When amorphous In-Ga-Zn-O (In:Ga:Zn = 1:3:6) (quenched structure 7, no defects) is calculated with r2SCAN ΔSCF (remark: such values missed their lab check; a learned potential made the glass), the mean O 1s − In 3d core-level binding energy difference minus that of crystalline In₂O₃ is 0.38 eV, the change in the average O 1s − Ga 2p binding energy difference relative to crystalline β-Ga₂O₃ is -0.13 eV and the mean O 1s − Zn 2p core-level binding energy difference minus that of crystalline ZnO is -0.24 eV.